First-principles data

* B5P2AsBiSb (space group P1): LDA (remark: doubtful: it includes the strain energy of another functional's geometry) mixing enthalpy with respect to P1 B5P2AsSb2 and P1 B5P2AsBi2 0.608 meV atom⁻¹